Computed values

formula & space group & system & theory & average outward movement of the atoms coordinating the defect site [Å] & greatest distance moved by any host atom [Å] \\
\hline
CdZnSSe & R3m & neutral Zn-on-Cd antisite, 28-atom cell & PBEsol & -0.153 & 0.164 \\
Ge7Si & No. 160 & neutral Si vacancy (V(Si)), 32-atom cell & PBE & -0.153 & 0.524 \\
GeSn & No. 156 & neutral Ge vacancy (V(Ge)) (site 2 of 3), 24-atom cell & r²SCAN & -0.542 & 2.188 \\
Hf2TiSnO8 & Immm & neutral O vacancy (next to 2 Hf and 1 Sn), 24-atom cell & PBEsol & -0.093 & 0.531 \\
As5Ga4In2Sb & No. 156 & neutral In vacancy (V(In)) (next to 4 As), 36-atom cell & r²SCAN & -0.338 & 0.418 \\
Mo3P5TaW & No. 156 & neutral Mo vacancy (V(Mo)) (site 1 of 3), 30-atom cell & LDA & -0.086 & 0.090 \\
S2Se2TaW & No. 156 & neutral Ta vacancy (V(Ta)), 24-atom cell & rev-vdW-DF2 & 0.047 & 0.491 \\
O4SiSn & No. 65 & neutral antisite Si on the Sn sublattice (Si(Sn)), 24-atom cell & PBEsol & -0.165 & 0.229 \\